Computed values

Formula	Space group	Case	Theory	Remark	Surface energy [J/m2]
BaRh<sub>2</sub>Zn	R3m	(11-20) surface plane, 10.9 Å thin film	HISS+SOC	doubtful: it includes the strain energy of another functional's geometry	1.12